Calculated properties

[DD-PBE0 on HSE06 geometries] AlN, iron-on-aluminum substitution (FeAl), charge -1, spin 2, about Cs symmetry, nucleus: Al with 4 N at 1.84 to 1.91 Å, 3.1 Å from the atom with the most spin, mean of 2 alike: quadrupole coupling eQVzz/h of ²⁷Al = -4.39 MHz, net spin on the atom (in its Voronoi cell) = 0.009 electrons
[r2SCAN on HSE06 geometries] α-Al₂O₃ (R3̄c), vacancy–yttrium defect pair (VO–YAl), charge -1, spin 1/2, about C1 symmetry, nucleus: Al with 5 O at 1.87 to 2.05 Å, 3.03 Å from the atom with the most spin: quadrupole coupling eQVzz/h of ²⁷Al = -5.48 MHz, net spin on the atom (in its Voronoi cell) = -0.024 electrons